ZB GaAs, H_i-Mg_Ga associate, charge -1, spin 1/2, about Cs symmetry, nucleus: As with 4 Ga at 2.44 to 2.46 Å, 5.73 Å from the atom with the most spin by HSE06 (remark: this charge is never the stable one; not fully relaxed; the isotropic part lacks core polarization; in a test radical the isotropic part was over 25% off the all-electron value) → principal ⁷⁵As hyperfine value (smallest in size) 194 MHz, principal ⁷⁵As hyperfine value (middle in size) 200 MHz, principal ⁷⁵As hyperfine value (largest in size) 246 MHz